Calculated properties

compound & space group & method & result \\
\hline
AlMn₂TiC₂ & P6₃/mmc & r2SCAN & electric field gradient (EFG) V_zz at titanium nuclei 0.78 ×10²¹ V/m²; EFG asymmetry (Ti) 0.00; Ti quadrupolar coupling constant C_Q (absolute value) 4.68 MHz; frequency of the uppermost Ti NQR line 1.00 MHz; electric field gradient (EFG) V_zz at manganese nuclei -1.70 ×10²¹ V/m²; EFG asymmetry (Mn) 0.00 \\
Rh2ZnSi & P4/mmm & r2SCAN & electric field gradient (EFG) V_zz at rhodium nuclei 1.70 ×10²¹ V/m²; EFG asymmetry (Rh) 0.00; electric field gradient (EFG) V_zz at zinc nuclei 0.57 ×10²¹ V/m²; EFG asymmetry (Zn) 0.00; Zn quadrupolar coupling constant C_Q (absolute value) 1.67 MHz; frequency of the uppermost Zn NQR line 0.501 MHz \\
C₃₂H₃₂Br₂N₄Pd & P1̄ & r2SCAN+rVV10 & electric field gradient (EFG) V_zz at bromine nuclei 39.0 ×10²¹ V/m²; EFG asymmetry (Br) 0.16; Br quadrupolar coupling constant C_Q (absolute value) 291 MHz; frequency of the uppermost Br NQR line 146 MHz \\
NbTa₂Ti₄ & P1̄ & r2SCAN & electric field gradient (EFG) V_zz at tantalum nuclei 7.87 ×10²¹ V/m²; EFG asymmetry (Ta) 0.76; Ta quadrupolar coupling constant C_Q (absolute value) 604 MHz; frequency of the uppermost Ta NQR line 121 MHz; electric field gradient (EFG) V_zz at niobium nuclei 3.49 ×10²¹ V/m²; EFG asymmetry (Nb) 0.38 \\
PuScTlBr₆ & P3̄1c & r2SCAN+U & electric field gradient (EFG) V_zz at thallium nuclei -1.39 ×10²¹ V/m²; EFG asymmetry (Tl) 0.19; electric field gradient (EFG) V_zz at scandium nuclei -1.11 ×10²¹ V/m²; EFG asymmetry (Sc) 0.53; Sc quadrupolar coupling constant C_Q (absolute value) 5.89 MHz; frequency of the uppermost Sc NQR line 1.22 MHz \\
SnCo₅Sc₂B₂ & P4/mbm & r2SCAN & electric field gradient (EFG) V_zz at boron nuclei 0.30 ×10²¹ V/m²; EFG asymmetry (B) 0.83; B quadrupolar coupling constant C_Q (absolute value) 0.294 MHz; frequency of the uppermost B NQR line 0.163 MHz \\
AuPd₂Sc₂ & C2/c & r2SCAN & electric field gradient (EFG) V_zz at scandium nuclei -1.17 ×10²¹ V/m²; EFG asymmetry (Sc) 0.25; Sc quadrupolar coupling constant C_Q (absolute value) 6.20 MHz; frequency of the uppermost Sc NQR line 1.32 MHz; electric field gradient (EFG) V_zz at palladium nuclei 12.6 ×10²¹ V/m²; EFG asymmetry (Pd) 0.59 \\
VNi₃Se₂S₂ & Cmm2 & r2SCAN & electric field gradient (EFG) V_zz at sulfur nuclei -5.29 ×10²¹ V/m²; EFG asymmetry (S) 0.02; S quadrupolar coupling constant C_Q (absolute value) 8.87 MHz; frequency of the uppermost S NQR line 4.44 MHz \\
FeAlH3 & Cmcm & r2SCAN+rVV10 & electric field gradient (EFG) V_zz at iron nuclei 4.82 ×10²¹ V/m²; EFG asymmetry (Fe) 0.25; electric field gradient (EFG) V_zz at aluminum nuclei 2.98 ×10²¹ V/m²; EFG asymmetry (Al) 0.15; Al quadrupolar coupling constant C_Q (absolute value) 10.6 MHz; frequency of the uppermost Al NQR line 3.15 MHz \\
LiNaKI₃ & P2₁/m & r2SCAN+rVV10 & electric field gradient (EFG) V_zz at potassium nuclei 0.90 ×10²¹ V/m²; EFG asymmetry (K) 0.13; K quadrupolar coupling constant C_Q (absolute value) 1.31 MHz; frequency of the uppermost K NQR line 0.659 MHz; electric field gradient (EFG) V_zz at sodium nuclei 0.25 ×10²¹ V/m²; EFG asymmetry (Na) 0.27 \\
In₂PdLa₈ & Immm & r2SCAN & electric field gradient (EFG) V_zz at palladium nuclei -9.79 ×10²¹ V/m²; EFG asymmetry (Pd) 0.48; Pd quadrupolar coupling constant C_Q (absolute value) 156 MHz; frequency of the uppermost Pd NQR line 45.0 MHz; electric field gradient (EFG) V_zz at indium nuclei -3.65 ×10²¹ V/m²; EFG asymmetry (In) 0.19 \\
Nb₂CuTe₄ & C2/m & r2SCAN & electric field gradient (EFG) V_zz at copper nuclei 0.43 ×10²¹ V/m²; EFG asymmetry (Cu) 0.56; Cu quadrupolar coupling constant C_Q (absolute value) 2.28 MHz; frequency of the uppermost Cu NQR line 1.20 MHz; electric field gradient (EFG) V_zz at niobium nuclei -3.98 ×10²¹ V/m²; EFG asymmetry (Nb) 0.41 \\